DFT results

## Pd$_{7}$Ge (Fm$\bar{3}$m), gallium substitutional on germanium, sublattice concentration 1/4
SCAN+rVV10 results
density of electronic states g(E) within roughly 0.4 eV on either side of the Fermi level: 1.105 states/eV per atom